C$_{12}$H$_{12}$N$_2$Te$_2$ [No. 2], under 6 GPa by B3PW91 => calculated electronic band gap 2.22 eV
Ta$_6$FeP$_2$ [No. 189], +2.25% [1$\bar{1}$00]/[11$\bar{2}$0] shear strain by PBEsol+DMFT => largest persistent d-electron local moment in the paramagnet 0.183 μ_B, maximum equal-time d-shell moment 1.732 μ_B, quasi-particle mass in units of the bare band mass 1.061
YPd$_2$Tl$_3$ [No. 191] by r²SCAN => V/N 22.8 A^3/atom
MgGeO3 [P21/m], +3% uniaxial strain along [010], other dimensions held by r²SCAN => CBM effective mass 0.39 mₑ
Li$_2$Ta$_2$Se$_3$S [No. 156] by PET-OMat-S (machine-learned potential) => formation energy per atom -1.07 eV/atom
BaY$_2$Se$_3$ [No. 164], P$\bar{3}$m1 ordering by r²SCAN => formation energy per atom -2.11 eV/atom
ScRuZn$_5$ [No. 123], in the unit cell of ScRuAl$_5$ by HSE06 => calculated electronic band gap 0.00 eV
ruthenium tetraphosphide [No. 20], in the unit cell of FeP$_4$ by HSE12 => CBM effective mass 0.34 mₑ
Cr$_2$TiW$_2$N$_5$ [No. 156], +1% biaxial strain parallel to (0001) by HSE06 => maximum spin magnetic moment on a single atom 2.251 μ_B
AuCu$_2$Al [No. 123] by r2SCAN+rVV10 (remark: doubtful: it includes the strain energy of another functional's geometry) => formation energy per atom -0.23 eV/atom
C54 RuAl$_2$, +2.4% [010] uniaxial strain by AM05 => V/N 13.9 A^3/atom
BaLi$_4$Se$_3$ [No. 63] by PBEsol => V/N 21.2 A^3/atom
Np$_2$Rh$_2$In [No. 127] by PBEsol+SOC => D(E) averaged from about 0.2 eV below to about 0.2 eV above E$_F$ 2.240 states/eV per atom, maximum spin magnetic moment on a single atom 2.809 μ_B, largest single-atom μ$_{orb}$ (magnitude) 2.688 μ_B
CoGaAl [No. 131], +3% [001] uniaxial strain by TM => D(E) averaged from about 0.2 eV below to about 0.2 eV above E$_F$ 0.528 states/eV per atom, strain energy per atom 12.11 meV per atom, uniaxial stress (tension positive) 8.206 GPa
lithium potassium tungstate [No. 82] by WC => V/N 19.3 A^3/atom
Pt2NiAgCu8 [P2/m] by MACE-MPA-0 (machine-learned potential) => G$_{Hill}$ 48.97 GPa, E$_{VRH}$ 132.2 GPa, Poisson's ratio (Voigt–Reuss–Hill average) 0.350, polycrystalline longitudinal sound velocity 4.343 km s⁻¹, transverse wave speed c$_T$ in a polycrystalline solid 2.087 km s⁻¹, elastic Debye temperature θ$_D$ 296.2 K